First-principles data

Within r2SCAN, La3In2 intermetallic (space group P4/mbm) is found to have a states at the Fermi level per eV per atom of its element (La 5d) of 1.05, a states at the Fermi level per eV per atom of its element (La 4f) of 0.091, a states at the Fermi level per eV per atom of its element (In 5s) of 0.016 and a states at the Fermi level per eV per atom of its element (In 5p) of 0.65.
Within r2SCAN, BaIr2In9 intermetallic (space group P6/mmm) is found to have a states at the Fermi level per eV per atom of its element (Ba 5d) of 0.23, a states at the Fermi level per eV per atom of its element (Ir 5d) of 0.15, a states at the Fermi level per eV per atom of its element (In 5s) of 0.021 and a states at the Fermi level per eV per atom of its element (In 5p) of 0.12.
YNi4Cu8 (space group I4/mmm) was studied in r2SCAN, where its states at the Fermi level per eV per atom of its element (Y 4d) equals 0.41, its states at the Fermi level per eV per atom of its element (Ni 3d) equals 0.75 and its states at the Fermi level per eV per atom of its element (Cu 3d) equals 0.12.
platinum iridium sulfide (Pt3IrS8) (space group R-3m) was studied in r²SCAN+rVV10, where its states at the Fermi level per eV per atom of its element (Pt 5d) equals 0.12, its states at the Fermi level per eV per atom of its element (Ir 5d) equals 1.06 and its states at the Fermi level per eV per atom of its element (S 3p) equals 0.44.
MgPt2Au intermetallic (space group P4/mmm) was studied in r2SCAN, where its states at the Fermi level per eV per atom of its element (Pt 5d) equals 0.68 and its states at the Fermi level per eV per atom of its element (Au 5d) equals 0.28.
Within r2SCAN, molybdenum manganese gallium carbide (MoMn3Ga2C2) (space group P3m1) is found to have a states at the Fermi level per eV per atom of its element (Mo 4d) of 0.71, a states at the Fermi level per eV per atom of its element (Mn 3d) of 0.80, a states at the Fermi level per eV per atom of its element (Ga 4s) of 0.013, a states at the Fermi level per eV per atom of its element (Ga 4p) of 0.13 and a states at the Fermi level per eV per atom of its element (C 2p) of 0.057.
Sr2Ir2Ga3 intermetallic (space group C2/m) was studied in r2SCAN, where its states at the Fermi level per eV per atom of its element (Sr 4d) equals 0.32, its states at the Fermi level per eV per atom of its element (Ir 5d) equals 0.39, its states at the Fermi level per eV per atom of its element (Ga 4s) equals 0.037 and its states at the Fermi level per eV per atom of its element (Ga 4p) equals 0.38.
Mn4Pt15Ga intermetallic (space group P4/mmm) was studied in r2SCAN, where its states at the Fermi level per eV per atom of its element (Mn 3d) equals 0.21, its states at the Fermi level per eV per atom of its element (Pt 5d) equals 0.80, its states at the Fermi level per eV per atom of its element (Ga 4s) equals 0.13 and its states at the Fermi level per eV per atom of its element (Ga 4p) equals 0.097.
Within r2SCAN, Zr6PtGe2 (space group P-62m) is found to have a states at the Fermi level per eV per atom of its element (Zr 4d) of 1.05, a states at the Fermi level per eV per atom of its element (Pt 5d) of 0.23, a states at the Fermi level per eV per atom of its element (Ge 4s) of 0.008 and a states at the Fermi level per eV per atom of its element (Ge 4p) of 0.14.
Sc8P4S3 (space group C2/m) was studied in r2SCAN, where its states at the Fermi level per eV per atom of its element (Sc 3d) equals 0.69, its states at the Fermi level per eV per atom of its element (P 3p) equals 0.069 and its states at the Fermi level per eV per atom of its element (S 3p) equals 0.061.
Ba6NiPtAu2 intermetallic (space group R3) was studied in r2SCAN, where its states at the Fermi level per eV per atom of its element (Ba 5d) equals 0.47, its states at the Fermi level per eV per atom of its element (Ni 3d) equals 0.15, its states at the Fermi level per eV per atom of its element (Pt 5d) equals 0.051 and its states at the Fermi level per eV per atom of its element (Au 5d) equals 0.015.
Zr3ZnGa3 intermetallic (space group C2/m) was studied in r2SCAN, where its states at the Fermi level per eV per atom of its element (Zr 4d) equals 0.83, its states at the Fermi level per eV per atom of its element (Zn 3d) equals 0.018, its states at the Fermi level per eV per atom of its element (Ga 4s) equals 0.009 and its states at the Fermi level per eV per atom of its element (Ga 4p) equals 0.14.
Within r2SCAN, Li6CdTl5 intermetallic (space group Immm) is found to have a states at the Fermi level per eV per atom of its element (Cd 4d) of 0.008, a states at the Fermi level per eV per atom of its element (Tl 6s) of 0.073 and a states at the Fermi level per eV per atom of its element (Tl 6p) of 0.56.
Within r2SCAN, ZrCu2Zn3 (space group P63/mmc) is found to have a states at the Fermi level per eV per atom of its element (Zr 4d) of 1.19, a states at the Fermi level per eV per atom of its element (Cu 3d) of 0.080 and a states at the Fermi level per eV per atom of its element (Zn 3d) of 0.010.
Within r2SCAN, Hf5ZrN3 (space group C2/m) is found to have a states at the Fermi level per eV per atom of its element (Hf 5d) of 0.50, a states at the Fermi level per eV per atom of its element (Zr 4d) of 0.56 and a states at the Fermi level per eV per atom of its element (N 2p) of 0.097.
Within r2SCAN, LaPd3Ga2 intermetallic (space group P6/mmm) is found to have a states at the Fermi level per eV per atom of its element (La 5d) of 0.91, a states at the Fermi level per eV per atom of its element (La 4f) of 0.072, a states at the Fermi level per eV per atom of its element (Pd 4d) of 0.22, a states at the Fermi level per eV per atom of its element (Ga 4s) of 0.044 and a states at the Fermi level per eV per atom of its element (Ga 4p) of 0.31.